With RPBE ΔSCF on r2SCAN+rVV10 geometries, we obtain for a surface W atom (bonded to 10 W, and to O of the adsorbate; 0.1 Å above the adsorbate-free surface's top heavy atom; one of 2 alike) beside intact adsorbed Mo(CO)6 on clean (110) surface of tungsten (coverage 0.88 per nm²) (remark: its lab check passed, but had no case like this; at best metastable, as a reacted form is lower) a core-level W 4f7/2 binding energy (from the Fermi level, calibrated to one measured line) of 31.36 eV and a core-level W 4f7/2 binding-energy shift (relative to the substrate's own line) of -0.03 eV.